Simulation summary

gaseous [(ZnF2)2]⁻, doublet, rearranged, anion of: zinc difluoride dimer | ωB97X-D3(BJ) | minimum Hirshfeld charge on a single Zn atom: 0.13 e | most positive zinc Hirshfeld atomic charge: 0.47 e | minimum Hirshfeld charge on a single F atom: -0.46 e | most positive fluorine Hirshfeld atomic charge: -0.38 e | lowest Hirshfeld atomic spin density among the Zn atoms: 0.01 | highest Zn Hirshfeld spin population: 0.89